First-principles data

At the r2SCAN level, IrNiWV in No. 47 shows an Ir quadrupolar coupling constant CQ (absolute value) of 233 MHz and a highest NQR transition frequency for Ir of 123 MHz.